Calculations on AsB₃PSb in Cm, monoclinic with PBEsol (remark: doubtful) yield a static dielectric constant κ of 10.9.

Calculations on the point defect P_Te (site 1 of 3) in La₂SbTe₃ in P4/nmm, tetragonal (8.33% P doping) with r2SCAN (remark: doubtful: the cell's symmetry or starting geometry may have kept it from a lower structure) yield a ⟨d⟩ from the doped site to its 8 NNs of 3.229 Å.

With r2SCAN, we obtain for Pb2UCoO6 in Fm-3m a max. atomic spin moment ms of 2.560 μ_B.

With HSE06, we obtain for the point defect Cd_Au in AuLiP₂ in C2/m, monoclinic (sublattice concentration 1/12) (remark: doubtful: it includes the strain energy of another functional's geometry) an energy of substitution of 0.90 eV.

Calculations on the point defect N_O (site 1 of 2) in Ca₂Na₃O₆Ta in Fddd, orthorhombic (sublattice concentration 1/12) with HSE06 yield an a of 6.636 Å, a b lattice parameter of 9.476 Å, a unit-cell edge length c of 19.70 Å, an average distance from the dopant site to its nearest neighbor of 2.089 Å and a per-atom volume change ΔV/V0 of 1.057 %.

With SCAN+rVV10, we obtain for a neutral In vacancy in Mg3Rh2PdIn3 in P-62m (27-atom cell) a D(E) averaged from about 0.4 eV below to about 0.4 eV above EF of 0.442 states/eV per atom.

With HSE06, we obtain for a (010)-oriented surface of BPt₂ in Pnnm, orthorhombic (11.2 Å slab) a theoretical VBM–CBM gap of 0.00 eV.

With HSE06, we obtain for HfTi3As2P2 in P3m1 a theoretical VBM–CBM gap of 0.00 eV.